Simulation summary

a-SiO2 with an OH site density of 4.1 sites/nm², reaction O-[C3H9Si]* + Mo(NMe2)4 → O-Mo(NMe2)3* + [C3H9Si]NMe2 (Mo(NMe2)4 = tetrakis(dimethylamido)molybdenum) at a full inhibitor layer of (dimethylamino)trimethylsilane (bound by SiMe3(NMe2) + H* → SiC3H9* + C2H7N; 2.8 per nm²), supercell area of 1.45 nm² | HSE06-D3(BJ)//r2SCAN+rVV10 (remark: not checked against measurements; one patch of a glass that a learned potential made; the slab has a lower form) | transition-state energy (relative to the separated reactants) 2.59 eV | activation barrier (from the adsorbed state) 3.17 eV | reaction energy (from the separated reactants to the separated products) 0.05 eV
amorphous InGaZnO4 (a-InGaZnO4), O atom (bonded to 2 In and 2 Zn; 2.10 Å from the defect) at interstitial H (charge -1; as a hydroxyl; nearest metals Zn at 2.3 Å, In at 2.4 Å, Zn at 2.4 Å, Zn at 2.5 Å and Zn at 2.8 Å) | r²SCAN (remark: not checked against measurements; a learned potential made the glass; it may ionize in a larger cell; metals trap two of the electrons, and in HSE06 such forms are almost never as stable as charge +1; includes a lasting rearrangement of the glass; without the cell's charged background, about 0.2 eV higher per unit of positive charge; with the core hole its sign may differ) | initial-state O 1s binding-energy shift (relative to its element's mean in the defect-free film) 0.10 eV | initial-state O 1s binding-energy shift (relative to the same atom without the defect) 0.20 eV
Pca2_1 HfO2 (111) slab in vacuum (5 cation layers), polar axis c, with 1 × (O²⁻ added on the positive face and O²⁻ taken off on the negative face) per 45 Å² cell | r2SCAN+rVV10 (remark: not checked against measurements) | spacing between cation layers 1 and 2 (counted from the polarization's positive face) 2.983 Å | spacing between cation layers 2 and 3 (counted from the polarization's positive face) 2.873 Å | spacing between cation layers 3 and 4 (counted from the polarization's positive face) 2.916 Å | spacing between cation layers 4 and 5 (counted from the polarization's positive face) 2.922 Å